DFT results

| Formula | Space group | System | Theory | Remark | Result |
|---|---|---|---|---|---|
| monoclinic ZrO2 | P21/c | Fe on Zr's site, net spin 6 μB at charge +2 and 5 μB at charge +1 | r2SCAN + one-dimensional multiphonon theory with HSE06 coupling | the spin is unsure; one charge would lose its carrier to a band; the host also self-traps holes; from an extrapolated curve; such values missed their lab check badly, and real capture can be far faster | hole capture cross-section σp at 300 K via direct multiphonon emission, defect charge q = +1 before capture 3.9e-22 cm² |
| O interstitial defect in amorphous In2O3 | - | at a site where it rests at charge 0 as a peroxide ion, with O bonded to In at 2.17 Å, In at 2.46 Å, In at 2.46 Å, and O bonded to In at 2.12 Å, In at 2.22 Å | r²SCAN | a learned potential made the glass; not checked against measurements, and a related check on crystals missed; a single hole may be bound too weakly; one site in one model; may include the glass's own relaxation; includes a lasting rearrangement of the glass | E_CBM - E(0/-) 0.58 eV; E(0/-) - E_VBM 0.50 eV |